DFT results

uncovered (110) face of tantalum, surface Ta atom (bonded to H and 10 Ta, and to Si of the adsorbate; 0.1 Å above the adsorbate-free surface's top heavy atom; Ta-Ta 2.85 to 3.37 Å, Ta-adsorbate Si 2.93 Å; one of 2 alike) beside reacted Si2H6 (split into H2Si2 (on Ta) and 4 × H (on Ta)), coverage 0.81 per nm²; PBEsol ΔSCF on r2SCAN+rVV10 geometries (remark: its lab check passed, but had no case like this; other products may be lower); Ta 4f7/2 binding energy (referenced to the Fermi level, calibrated to one measured line): 22.12 eV; Ta 4f7/2 core-level shift with respect to the substrate line: 0.55 eV